DFT results

* 4H-SiC, vacancy-mediated O diffusion on the C sublattice, path: the lowest for long-range travel within one plane, charge 0: r2SCAN (remark: a rival form or path lies close; not checked against measurements) migration energy Em at ΔV/V0 = -1.5% (hydrostatic) 3.302 eV, migration energy Em at ΔV/V0 = +1.5% (hydrostatic) 3.208 eV, migration energy at -2% biaxial strain in the (001) plane 3.459 eV, migration energy at +2% biaxial strain in the (001) plane 2.993 eV, activation energy for migration in the most favorable orientation, uniaxially stressed along [100] to -1% strain 3.395 eV, activation energy for migration in the most favorable orientation, uniaxially stressed along [100] to +1% strain 3.205 eV